Computed values

With LAK on r2SCAN geometries, we obtain for MgZnO2 (Pmc21) with Mo on 6.25% of the Zn sites (1.3×10²¹ cm⁻³) (ordered alloy, periodic array of neutral dopants, at the undoped r2SCAN lattice, site symmetry 1, no spin-orbit coupling) (remark: not checked against measurements; another form is close in energy, and other methods may prefer it; its carriers are neither clearly free nor bound) an average energy of the spin-minority Mo d-derived level within the conduction band, referenced to the valence-band maximum of 5.43 eV, an E − EV at the bottom of the minority-spin Mo d conduction-band level of 4.99 eV, a highest energy of the minority-spin Mo d-like states in the conduction band above the top of the valence band of 6.14 eV, an electron occupancy of the spin-down (minority) Mo d level in the conduction band of 0.0 % and a Mo weight of the minority-spin Mo d level in the CB of 65 %.